Computed values

We ran HISS on Rh2ZnIn in P4/mmm (-1% biaxial strain in the (110) plane) and found that its calculated Eg is 0.0 eV.
When Ba4PtP in No. 10 ((010) plane strained biaxially by +1%) is calculated with r2SCAN, the distance from phosphorus to the furthest atom in its first coordination sphere is 3.176 Å.
When MoS3 in No. 60 is calculated with HSE06 (remark: doubtful: it relaxed to a cell whose proportions differ from the given one's by over 8%), the calculated Eg (direct) is 2.080 eV.
When Tl2TaSI5 in No. 107 is calculated with optB88-vdW, the atomic volume is 38 Å3/atom.
When ZrOHI in No. 166 (under 2 GPa pressure) is calculated with PET-OMAD-S+D3(BJ) (machine-learned potential), the atomic volume is 14 Å3/atom.
We ran r2SCAN+SOC on Ta8Al in No. 139 ((001) plane strained biaxially by +0.5%) and found that its calculated Eg is 0.0 eV.
When A15 Nb3Si in No. 223 is calculated with MS2, the density of states within about 0.2 eV of the Fermi energy is 1.339 states/eV per atom.
When Mg2PbSiAs4 in I-4 is calculated with HSE06, the calculated Eg is 1.3 eV.